First-principles data

Q: What does PBE0-D3(BJ)//ωB97X-D3(BJ) give for gas-phase negative ion formation via e⁻ + HfF₃(NH₂) → HfF₂(NH₂)⁻ + F (remark: not checked against measurements)?
A: The 0 K thermochemical limit for the reaction is 6.06 eV.

Q: What does LAK on r2SCAN geometries give for an In atom (bonded to 5 O; 3.16 Å from the defect) at an O vacancy (charge +2; the missing O was bonded to 4 In; nearest metals In at 2.1 Å, In at 2.3 Å, In at 2.7 Å, In at 2.9 Å and In at 3.2 Å) in amorphous mixed oxide of indium, gallium and zinc in the atomic proportions 10:1:1 (remark: such values missed their lab check, which had only other elements; a learned potential made the glass)?
A: The ¹¹⁵In C_Q is 171 MHz.

Task: estimate the r2SCAN+rVV10 result for Al_4 cluster on α-cristobalite SiO₂(101) with 4.9 single silanols per nm² (best structure from the search, no reaction with the substrate) (remark: this method missed its lab check; rests on an intact structure that is metastable against reacting with the surface).
Answer: average adatom–adatom binding energy per atom of the cluster, isolated-adatom reference (positive = attractive) 1.20 eV, energy per atom relative to the bulk metal 1.82 eV, binding energy per atom relative to free atoms (positive = bound) 1.92 eV and fragmentation energy into adsorbed clusters of 2 and 2 atoms 2.57 eV

Q: What does PBEsol give for the RP-type layered perovskite Ca₄Ti₃O₁₀ (at zero stress) (remark: not checked against measurements; the Ruddlesden-Popper cell can't hold tilts that may lower it)?
A: The energy relative to 3 perovskite CaTiO3 + 1 rock-salt CaO is 96.8 meV per formula unit.